Computed values

Compound; Theory; Remark; Shortest adsorbate-to-substrate Si–Nb bond distance [Å]; Shortest adsorbate-to-substrate I–Si bond distance [Å]; Shortest adsorbate-to-substrate I–Nb bond distance [Å]; d_F–Si of the adsorbed species [Å]; d_Si–I of the adsorbed species [Å]
SiF2I adsorbate on NbSi2(10-12), Si-terminated; rev-vdW-DF2; some starts fell apart, so it may be short-lived; 2.57; 3.06; 3.11; 1.62; 2.72